Simulation summary

Q: What does HISS give for Pt substituting for Mo in Mo2GaC MAX phase [P63/mmc] (1 in 16)?
A: The density of states N(E) averaged over approximately EF ± 0.4 eV is 0.366 states/eV per atom.

Q: What does PBEsol give for a Li atom occupying an Au lattice site in LaPdAuIn [R3m] (1/8 substitution)?
A: The density of states N(E) averaged over approximately EF ± 0.4 eV is 0.585 states/eV per atom.